the (110) Gd$_2$NF$_3$ surface (Ibam, no. 72) was studied in r2SCAN, where its surface energy equals 0.58 J/m2.